At the DFT-LDA level, monoclinic Sn<sub>2</sub>PtS<sub>6</sub> (C2/m) shows a directional harmonic mean hole mass ⟨1/m<sub>h</sub>*⟩⁻¹ of 0.620 mₑ.
According to MS-PBEl, rhombohedral RbGdSe<sub>2</sub> (R-3m) has a magnetic moment per atom of 1.8 Bohr magnetons per atom.
At the r²SCAN level, a neutral Mo vacancy in MoCuAl2 (P4/mmm) (32-atom cell) shows a mean outward relaxation of the nearest neighbours around the defect of -0.029 Å and a max. displacement of host atoms of 0.069 Å.
At the r²SCAN level, a substitutional antimony impurity at the germanium site in hexagonal Sc<sub>2</sub>GeTe (P6<sub>3</sub>/mmc) (sublattice concentration 1/8) shows a DOS within ~0.4 eV of E<sub>F</sub> of 0.261 states/eV per atom.